Calculated properties

cobalt germanide (Co3Ge) (space group P63/mmc, #194) / PBEsol+SOC / theoretical energy band gap 0.00 eV
Sc6As4TeS (space group C2/m, #12), -1% uniaxial strain along [001] / HSEsol / theoretical energy band gap 0.00 eV